DFT results

Task: estimate the PBEsol+DMFT at 600 K with a fixed double counting, paramagnetic result for Ni₆PdPt [Fm-3m] (double counting: fixed, bands: pbesol, kelvin: 600).
Answer: paramagnet's gap by DMFT 0.0 eV, mass enhancement by DMFT 2.00, electronic heat capacity coefficient γ by DMFT, per formula unit 117.3 mJ/(mol K²), paramagnet's largest lasting local moment along one axis by DMFT 0.30 μB and largest instantaneous local moment along one axis by DMFT 1.05 μB

Q: What does r2SCAN give for Zr3TiB8 [Pmmm]?
A: The shear modulus is 239 GPa and the Young's modulus is 542 GPa.